{"formula": "Pb2NpCl8", "sg": "C2/m, #12", "xc": "r2SCAN+rVV10", "conduction-band effective mass [m_e]": 11.00}
{"formula": "β-BaAlF5", "xc": "r2SCAN", "conduction-band effective mass [m_e]": 0.55}
{"formula": "LiSrC3O3N3", "sg": "C2/c, #15", "xc": "r2SCAN", "conduction-band effective mass [m_e]": 2.50}
{"formula": "K3B6O10Cl", "sg": "R3m", "xc": "r2SCAN", "conduction-band effective mass [m_e]": 0.55}